{"compound": "monoclinic Ca₂Al₆O₁₁", "space_group": "C2/m", "method": "DFT-r2SCAN", "calculated lowest direct bandgap [eV]": 5.92}
{"compound": "triclinic Rh₅Ru₂O₁₂", "space_group": "P1̄", "system": "(001) facet", "method": "DFT-r2SCAN", "remark": "on (001), next to Ru", "r2SCAN energy of CH₄ fragments coadsorbed on neighboring sites [eV]": 0.46}
{"compound": "trigonal HgZn₂", "space_group": "P3̄m1", "method": "DFT-r2SCAN", "D_calc [g/cm3]": 10.22, "energy relative to competing phases [meV atom⁻¹]": 141, "atomization energy per atom [eV atom⁻¹]": 0.99, "density of states at the Fermi level [per eV per atom]": 0.30}
{"compound": "cubic yttrium fluorosulfide (YSF)", "space_group": "P2₁3", "system": "(110) facet", "method": "r2SCAN+rVV10", "IP [eV]": 6.1}
{"compound": "tetragonal Y₃Rh₂", "space_group": "P4/mbm", "method": "DFT-PBEsol", "shear modulus [GPa]": 30, "Young's modulus of elasticity [GPa]": 82}
{"compound": "Ba31CaTi7SiN32", "space_group": "P1", "system": "(100) surface", "method": "DFT-r2SCAN", "remark": "may be polar", "γ_surf [J m⁻²]": 0.6}
{"compound": "monoclinic CsNaAl₂Te₂S₂", "space_group": "C2/m", "method": "r2SCAN+rVV10", "atomic volume [Å³ per atom]": 31}
{"compound": "tetragonal AuCd₄", "space_group": "I4/m", "method": "r2SCAN+rVV10", "atomic volume [Å³ per atom]": 20}
{"compound": "orthorhombic germanium monoxide (GeO)", "space_group": "P2₁2₁2₁", "method": "DFT-r2SCAN", "calculated lowest direct bandgap [eV]": 1.23}
{"compound": "tetragonal Ni₁₃Pd₂Al₄Si", "space_group": "P4/m", "method": "DFT-r2SCAN", "shear modulus [GPa]": 94, "Young's modulus of elasticity [GPa]": 244}
{"compound": "monoclinic TlGa₂(BO₃)₃", "space_group": "Cc", "method": "r2SCAN+rVV10", "electron band mass [m_e]": 0.58}
{"compound": "Sn2TeSe", "space_group": "Pmc21", "method": "optB88-vdW", "enthalpy of formation [eV atom⁻¹]": -0.4}
{"compound": "orthorhombic TaMnAl", "space_group": "Cmcm", "method": "DFT-r2SCAN", "transport spin polarisation P_t (negative for minority spin) [%]": 0.00, "ħω_p (minimum over directions) [eV]": 1.49, "largest principal value of the plasma frequency tensor [eV]": 2.01, "resistivity–mean free path product [10⁻¹⁶ Ω m²]": 28.4, "ρ × λ (best axis) [10⁻¹⁶ Ω m²]": 23.5, "ρλ along the worst axis [10⁻¹⁶ Ω m²]": 41.1}
{"compound": "monoclinic CaPbO₂", "space_group": "C2/c", "method": "DFT-r2SCAN", "D_calc [g/cm3]": 7.21, "atomization energy per atom [eV atom⁻¹]": 4.76}
{"compound": "monoclinic Li₈Hf₇N₁₂", "space_group": "C2/m", "method": "DFT-r2SCAN", "energy relative to competing phases [meV atom⁻¹]": 22}
{"compound": "Pd3Se4", "space_group": "Fd-3m", "system": "(111) surface", "method": "DFT-r2SCAN", "work function Φ [eV]": 5.0}
{"compound": "cubic Cu₃Ga₂W₂O₁₂", "space_group": "Pn3̄", "system": "(210) facet", "method": "r2SCAN+U", "remark": "may be polar", "γ_surf [J m⁻²]": 1.4}
{"compound": "hexagonal Ba₂PtGe₃", "space_group": "P6̄2m", "system": "spin-restricted", "method": "r2SCAN+rVV10", "calculated band-gap energy [eV]": 0.0}
{"compound": "triclinic MoPoO₅", "space_group": "P1̄", "method": "DFT-r2SCAN", "K_0 [GPa]": 56}
{"compound": "tetragonal InTe", "space_group": "I4/mcm", "system": "(110) surface", "method": "DFT-r2SCAN", "γ_surf [J m⁻²]": 0.1}
{"compound": "Cs3Ta2As4O12I", "space_group": "R-3", "method": "DFT-r2SCAN", "magnetization M [Bohr magnetons per atom]": 0.0}
{"compound": "monoclinic CsLa₄Ni₉ZnGe₁₀", "space_group": "Cc", "method": "r2SCAN, for its lowest face", "surface energy [J m⁻²]": 0.31, "work function Φ [eV]": 0.81}
{"compound": "orthorhombic TiTa₂Si₆", "space_group": "C222", "system": "(001) facet", "method": "DFT-r2SCAN", "r2SCAN molecular adsorption energy of H₂ [eV]": -0.58}
{"compound": "SrSiAs2", "space_group": "I-42d", "method": "the study of doping limits (r2SCAN, against HSE06's band edges)", "p-type Fermi-level pinning energy above the valence-band maximum [eV]": -0.83}
{"compound": "monoclinic Sc₄Se₃SCl₄", "space_group": "P2/c", "method": "r2SCAN+D4", "D_calc [g/cm3]": 3.34, "energy relative to competing phases [meV atom⁻¹]": 12}
{"compound": "tetragonal Na₂₆Li₂Mg₂₄RhBi₂₅", "space_group": "P4", "method": "r2SCAN+rVV10", "shear modulus [GPa]": 13, "Young's modulus of elasticity [GPa]": 33}
{"compound": "monoclinic TiMo₂Al₅Si", "space_group": "C2", "method": "DFT-r2SCAN", "magnetization M [Bohr magnetons per atom]": 0.1}
{"compound": "triclinic UB₆O₁₂", "space_group": "P1̄", "method": "DFT-r2SCAN", "D_calc [g/cm3]": 3.45, "energy relative to competing phases [meV atom⁻¹]": 32, "atomization energy per atom [eV atom⁻¹]": 6.71}
{"compound": "rhombohedral W₃Tc₇CoSi₅", "space_group": "R3m", "method": "DFT-r2SCAN", "D_calc [g/cm3]": 11.06, "energy relative to competing phases [meV atom⁻¹]": 73, "atomization energy per atom [eV atom⁻¹]": 6.29, "density of states at the Fermi level [per eV per atom]": 0.35}
{"compound": "Y3Ta7O22", "space_group": "P-31c", "method": "DFT-HSE06", "enthalpy of formation [eV atom⁻¹]": -3.2}
{"compound": "monoclinic Sr₃Cu₂In₃", "space_group": "C2/m", "method": "DFT-r2SCAN", "D_calc [g/cm3]": 5.42, "energy relative to competing phases [meV atom⁻¹]": 49, "atomization energy per atom [eV atom⁻¹]": 2.92, "density of states at the Fermi level [per eV per atom]": 0.48}
{"compound": "monoclinic Ba₆Si₂O", "space_group": "P2₁/c", "method": "DFT-r2SCAN", "enthalpy of formation [eV atom⁻¹]": -0.9}